compound & case & theory & remark & result \\
\hline
bare (111) face of copper & reaction [C2H3O2]* + Ru(dmbd)(CO)3 → [C2H3O2]Ru(dmbd)(CO)2* + CO (Ru(dmbd)(CO)3 = tricarbonyl(2,3-dimethylbutadiene)ruthenium) at a full inhibitor layer of acetic acid (bound by AcOH → C2H3O2* + ½ H2; 6.7 per nm²), less one molecule per cell,, 1.48 nm² of surface per supercell & optB88-vdW//r2SCAN+rVV10 & not checked against measurements; an unconfirmed saddle & E$_{TS}$ − E(separated reactants) 1.20 eV; activation energy E$_{a}$ referenced to the adsorbed state 1.98 eV \\
bare (110) face of molybdenum & reaction [C4H9S]* + TaCl5 → Cl* + [C4H9S]TaCl4 at a full inhibitor layer of butanethiol (bound by BuSH → C4H9S* + ½ H2; 5.9 per nm²), 1.54 nm² of surface per supercell & rev-vdW-DF2//r2SCAN+rVV10 & not checked against measurements; an inhibitor lifts off the surface, over an unknown barrier; includes a rearrangement of the surface; the top may be a constrained point on the way into the layer & E$_{TS}$ − E(separated reactants) 1.45 eV \\
native oxide of molybdenum, modeled as amorphous MoO$_{3}$ with 4.1 OH per nm² & reaction [C2H3O2]* + Hf(NMe2)4 → NMe2* + [C2H3O2]Hf(NMe2)3* (Hf(NMe2)4 = tetrakis(dimethylamido)hafnium) at a full inhibitor layer of acetic acid (bound by AcOH + OH* → C2H3O2* + H2O; 4.1 per nm²), less one molecule per cell,, 1.46 nm² of surface per supercell & optB88-vdW//r2SCAN+rVV10 & not checked against measurements; a structure isn't fully relaxed; from a constrained structure, not a true saddle; one patch of a glass that a learned potential made; the reference layer relaxed to a lower form & E$_{TS}$ − E(separated reactants) -1.50 eV \\
OH-terminated amorphous HfO$_{2}$ (6.7 OH nm⁻²) & reaction O-[C5H13O2Si]* + Hf(NMe2)4 → O-Hf(NMe2)3* + [C5H13O2Si]NMe2* (Hf(NMe2)4 = tetrakis(dimethylamido)hafnium) at a full inhibitor layer of trimethoxy(propyl)silane (bound by Si(nPr)(OMe)3 + H* → SiC5H13O2* + CH4O; 2.5 per nm²), less one molecule per cell,, 1.19 nm² of surface per supercell & r2SCAN+rVV10 & not checked against measurements; from a constrained structure, not a true saddle; one patch of a glass that a learned potential made; the true top may be higher & E$_{TS}$ − E(separated reactants) 0.48 eV; activation energy E$_{a}$ referenced to the adsorbed state 1.41 eV \\